{"formula": "the gas-phase reaction MoCpEt(CO)3 + H2 → MoCpH(CO)3 + C2H6", "xc": "PBE0-D3(BJ)", "modulus of the imaginary harmonic frequency of the transition structure [cm-1]": 264, "TS H-H distance (bond cleaved) [Å]": 0.893, "transition-state Mo-C bond length (bond being broken) [Å]": 2.322, "d(C-H) of the forming bond in the transition state [Å]": 1.680, "d(Mo-H) of the forming bond in the transition state [Å]": 1.830}
{"formula": "gas-phase reaction SiI3N(CH3)2 → CH3NCH2 + SiHI3", "xc": "PBE0-D3(BJ)", "ν‡ (magnitude of the imaginary frequency) [cm-1]": 845, "breaking C-H bond distance at the TS [Å]": 1.824, "breaking Si-N bond distance at the TS [Å]": 1.812, "Si–H distance in the transition state, forming bond [Å]": 1.625}
{"formula": "gas-phase reaction Rh(iPr-amd)(cod) + H2 → RhH(cod) + HiPr-amd", "case": "cod: 1,5-cyclooctadiene, iPr-amd: N,N'-diisopropylacetamidinato", "xc": "PBE0-D3(BJ)", "modulus of the imaginary harmonic frequency of the transition structure [cm-1]": 347, "TS H-H distance (bond cleaved) [Å]": 0.860, "transition-state Rh-N bond length (bond being broken) [Å]": 2.676, "d(N-H) of the forming bond in the transition state [Å]": 1.676, "d(Rh-H) of the forming bond in the transition state [Å]": 1.814}
{"formula": "gas-phase reaction Mg(NMe2)2 → MgH(NMe2) + MeN=CH2", "xc": "PBE0-D3(BJ)", "modulus of the imaginary harmonic frequency of the transition structure [cm-1]": 453, "transition-state C-H bond length (bond being broken) [Å]": 1.854, "transition-state Mg-N bond length (bond being broken) [Å]": 2.101, "d(Mg-H) of the forming bond in the transition state [Å]": 1.812}
{"formula": "gas-phase reaction HfCp2Cl2 + HF → HfCp2FCl + HCl", "xc": "PBE0-D3(BJ)", "modulus of the imaginary harmonic frequency of the transition structure [cm-1]": 136, "transition-state F-H bond length (bond being broken) [Å]": 1.086, "transition-state Hf-Cl bond length (bond being broken) [Å]": 3.011, "d(Cl-H) of the forming bond in the transition state [Å]": 1.596, "d(Hf-F) of the forming bond in the transition state [Å]": 2.174}
{"formula": "gas-phase reaction Zr(NMe2)3(OtBu) → Zr(NMe2)3(OH) + Me2C=CH2", "xc": "PBE0-D3(BJ)", "modulus of the imaginary harmonic frequency of the transition structure [cm-1]": 1524, "transition-state C-H bond length (bond being broken) [Å]": 1.252, "transition-state O-C bond length (bond being broken) [Å]": 2.178, "d(O-H) of the forming bond in the transition state [Å]": 1.432}
{"formula": "the gas-phase reaction WCl4 + SiH4 → WHCl3 + SiH3Cl", "xc": "PBE0-D3(BJ)", "modulus of the imaginary harmonic frequency of the transition structure [cm-1]": 142, "transition-state Si-H bond length (bond being broken) [Å]": 1.797, "transition-state W-Cl bond length (bond being broken) [Å]": 2.440, "d(W-H) of the forming bond in the transition state [Å]": 1.714, "d(Cl-Si) of the forming bond in the transition state [Å]": 2.543}
{"formula": "gas-phase reaction TeH(OEt) → TeH2 + MeCHO", "xc": "PBE0-D3(BJ)", "modulus of the imaginary harmonic frequency of the transition structure [cm-1]": 1082, "transition-state C-H bond length (bond being broken) [Å]": 1.768, "transition-state Te-O bond length (bond being broken) [Å]": 2.195, "d(Te-H) of the forming bond in the transition state [Å]": 1.921}
{"formula": "gas-phase reaction Zr(NMe2)3(OiPr) → Zr(NMe2)3(OH) + propene", "xc": "PBE0-D3(BJ)", "modulus of the imaginary harmonic frequency of the transition structure [cm-1]": 1805, "transition-state C-H bond length (bond being broken) [Å]": 1.308, "transition-state O-C bond length (bond being broken) [Å]": 2.036, "d(O-H) of the forming bond in the transition state [Å]": 1.353}
{"formula": "gas-phase reaction Y(dmap)3 + H2O → Y(OH)(dmap)2 + Hdmap", "case": "dmap: 1-dimethylamino-2-propoxo", "xc": "PBE0-D3(BJ)", "modulus of the imaginary harmonic frequency of the transition structure [cm-1]": 393, "transition-state O-H bond length (bond being broken) [Å]": 1.304, "transition-state Y-O bond length (bond being broken) [Å]": 2.385, "d(O-H) of the forming bond in the transition state [Å]": 1.124, "d(Y-O) of the forming bond in the transition state [Å]": 2.337}
{"formula": "gas-phase reaction CoCl2(tmeda) + HF → CoFCl(tmeda) + HCl", "case": "tmeda: tetramethylethylenediamine", "xc": "PBE0-D3(BJ)", "modulus of the imaginary harmonic frequency of the transition structure [cm-1]": 81, "transition-state F-H bond length (bond being broken) [Å]": 1.035, "transition-state Co-Cl bond length (bond being broken) [Å]": 2.978, "d(Cl-H) of the forming bond in the transition state [Å]": 1.679, "d(Co-F) of the forming bond in the transition state [Å]": 2.022}
{"formula": "the gas-phase reaction GaH2(OtBu) → GaH2(OH) + Me2C=CH2", "xc": "PBE0-D3(BJ)", "modulus of the imaginary harmonic frequency of the transition structure [cm-1]": 1683, "transition-state C-H bond length (bond being broken) [Å]": 1.317, "transition-state O-C bond length (bond being broken) [Å]": 2.030, "d(O-H) of the forming bond in the transition state [Å]": 1.313}
{"formula": "gas-phase reaction Lu(NEt2)3 → LuH(NEt2)2 + EtN=CHMe", "xc": "PBE0-D3(BJ)", "modulus of the imaginary harmonic frequency of the transition structure [cm-1]": 282, "transition-state C-H bond length (bond being broken) [Å]": 2.117, "transition-state Lu-N bond length (bond being broken) [Å]": 2.315, "d(Lu-H) of the forming bond in the transition state [Å]": 2.040}
{"formula": "gas-phase reaction BiH2(NEt2) → BiH3 + EtN=CHMe", "xc": "PBE0-D3(BJ)", "modulus of the imaginary harmonic frequency of the transition structure [cm-1]": 837, "transition-state C-H bond length (bond being broken) [Å]": 2.004, "transition-state Bi-N bond length (bond being broken) [Å]": 2.289, "d(Bi-H) of the forming bond in the transition state [Å]": 2.207}
{"formula": "the gas-phase reaction GeH3(iPr) → GeH2 + C3H8", "xc": "PBE0-D3(BJ)", "modulus of the imaginary harmonic frequency of the transition structure [cm-1]": 1092, "transition-state Ge-H bond length (bond being broken) [Å]": 1.530, "transition-state Ge-C bond length (bond being broken) [Å]": 2.373, "d(C-H) of the forming bond in the transition state [Å]": 1.677}
{"formula": "gas-phase reaction IrCl3 + NH3 → IrCl2(NH2) + HCl", "xc": "PBE0-D3(BJ)", "modulus of the imaginary harmonic frequency of the transition structure [cm-1]": 348, "transition-state N-H bond length (bond being broken) [Å]": 1.933, "transition-state Ir-Cl bond length (bond being broken) [Å]": 2.467, "d(Cl-H) of the forming bond in the transition state [Å]": 1.324, "d(Ir-N) of the forming bond in the transition state [Å]": 1.942}